[r2SCAN+SOC] InGa2N2As (Imm2, orthorhombic): density of states N(E) averaged over approximately EF ± 0.4 eV = 0.096 states/eV per atom
[DFT-PBEsol] La2Pd6Sn (10-11) surface (P-3m1, trigonal), t_film = 11.6 Å: vacuum work function = 2.9 eV
[DFT-r2SCAN] 15R-SiC (R3m, rhombohedral), gold at the silicon position (site 2 of 5), substituted fraction x = 1/20: lattice parameter a = 3.093 angstrom, unit-cell edge length c = 38.22 angstrom, average distance from the dopant site to its 4 nearest neighbors = 2.130 angstrom, per-atom volume change ΔV/V0 = 2.154 %
[DFT (LDA)] Hf3Ta4NbC8 (Cm, monoclinic), oxygen at the carbon position (site 2 of 8), substituted fraction x = 1/24 (remark: doubtful: it includes the strain energy of another functional's geometry): substitutional energy = -4.2 eV
[DFT-PBEsol] AgTaSe3 (Cmcm): atomic volume = 21 Å3/atom
[DFT-HSE06] SrSbO2Cl (100) surface (Cmcm, orthorhombic), t_film = 11.3 Å: surface formation energy = 0.7 J/m2
[r2SCAN+SOC] Hf2Ag7Au (Amm2, orthorhombic) (remark: doubtful: it includes the strain energy of another functional's geometry): heat of formation = 0.0 eV per atom
[optB88-vdW] TiPtCuAl (110) surface (F-43m, cubic), t_film = 6.5 Å: vacuum work function = 4.6 eV
[DFT (LDA)] Pt3Ti2NiAl9 (R3, rhombohedral): density of states N(E) averaged over approximately EF ± 0.4 eV = 0.504 states/eV per atom, energy relative to the composition-weighted average of PtNiAl3 and PtTiAl3 in their P3m1 forms = 57.68 meV/atom
[HSE06+D3] SnGeSe4 (C2/c), sheet, 1 layer: energy of cleavage = 0.2 J/m2
[DFT-PBEsol] Sc2Al4As5Se (C2, monoclinic): K0 = 86 GPa
[mBEEF] Pt4NiAu (P4/mmm, tetragonal) (remark: doubtful: it includes the strain energy of another functional's geometry): heat of formation = 0.0 eV per atom
[DFT-r2SCAN] CsCl-type IrAl, cobalt at the iridium position, substituted fraction x = 1/16: substitutional energy = 0.6 eV
[HSE12] Sc6ZnBi2 (P-62m, hexagonal), neutral hydrogen interstitial, 27 atoms per supercell: density of states N(E) averaged over approximately EF ± 0.4 eV = 0.618 states/eV per atom
[DFT-r2SCAN] ilmenite-type CaSnO3, silicon at the tin position, substituted fraction x = 1/8: substitutional energy = -2.1 eV
[PBEsol+DMFT] Ni2ZnAl2 (P4/mbm, tetragonal), lithium at the zinc position, with 25% lithium: largest long-lived d-shell local moment in the paramagnetic state = 0.024 Bohr magnetons, maximum instantaneous local moment of a d shell = 0.908 Bohr magnetons
[r2SCAN+SOC] Ti3Rh2Pd (110) surface (P4/mmm, tetragonal), t_film = 8.2 Å (remark: doubtful: it includes the strain energy of another functional's geometry): surface formation energy = 1.9 J/m2
[HSEsol] GaAlSe3 (C2/m), sheet, 2 layers: IP = 6.6 eV
[DFT-PBEsol] SrAg4Ge2 (100) surface (Cmmm, orthorhombic), t_film = 4.4 Å: surface formation energy = 1.0 J/m2
[DFT-PBEsol] Mn3Co2 (001) surface (C2/m, monoclinic), t_film = 11.6 Å (remark: doubtful): nearest-neighbor distance averaged over all atoms = 2.378 angstrom, slab thickness between the outermost nuclei = 10.76 angstrom, minimum distance between any two atoms = 2.319 angstrom
[SG4] Ta7Mo, slab model of the (100) surface, ~9 Å thick ({110} of the parent cubic lattice), outermost Mo replaced by Cr: vacuum work function = 4.7 eV
[PET-OMAD-S (machine-learned potential)] RhIn2 (P-62m, hexagonal): Hill shear modulus = 28.49 GPa, Young's modulus (Voigt–Reuss–Hill average) = 78.57 GPa, c11 = 169.1 GPa, c12 = 105.5 GPa, c13 = 99.96 GPa, c33 = 99.55 GPa
[PBEsol+SOC] Ba2UNiO6 (Fm-3m): calculated width of the largest electronic gap close to EF = 0.699 eV, calculated E_LUMO − E_HOMO = 0.699 eV
[DFT-PBEsol] CrIr2Rh (100) surface (I-4m2, tetragonal), t_film = 5.6 Å: surface formation energy = 3.2 J/m2
[DFT-r2SCAN] In3Ga2Al3As8 (Cm, monoclinic), sulfur at the arsenic position (site 4 of 8), substituted fraction x = 1/24: lattice parameter a = 7.168 angstrom, cell parameter along the b axis = 4.134 angstrom, unit-cell edge length c = 27.05 angstrom, average distance from the dopant site to its 4 nearest neighbors = 2.522 angstrom, per-atom volume change ΔV/V0 = 0.322 %
[r2SCAN+SOC] LaSnSe (I4/mmm, tetragonal): density of states N(E) averaged over approximately EF ± 0.2 eV = 0.422 states/eV per atom
[DFT-r2SCAN] Sr2Ir3Rh (R-3m): lattice parameter a = 5.395 angstrom, unit-cell edge length c = 13.62 angstrom, density = 12.40 g/cm3, nearest-neighbor distance averaged over all atoms = 2.863 angstrom, average bond length from Sr to its 16 closest atoms = 3.231 angstrom
[r2SCAN+SOC] ScBiSe (110) surface (P4/nmm, tetragonal), t_film = 8.1 Å: density of states N(E) averaged over approximately EF ± 0.2 eV = 0.622 states/eV per atom
[DFT (LDA)] BaMg2P2O8 (P-3, trigonal): atomic volume = 15 Å3/atom
[SCAN] Ti2NbAl9 (C2/m, monoclinic), tin at the aluminum position (site 2 of 5), substituted fraction x = 1/27 (remark: doubtful: it includes the strain energy of another functional's geometry): substitutional energy = 0.3 eV
[DFT (LDA)] Sn3GeSi2 (Cm), Pb substituting for Sn (site 2 of 6), 1 in 18: calculated E_LUMO − E_HOMO = 0.022 eV
[AM05] Bi2Ti4O11 (C2/m), In substituting for Ti (site 2 of 2), 1 in 8: calculated width of the largest electronic gap close to EF = 2.456 eV, calculated E_LUMO − E_HOMO = 0.000 eV [measured: undoped Bi2Ti4O11 (monoclinic, C2/c): optical gap 3.24 eV (powder, UV-Vis diffuse reflectance)]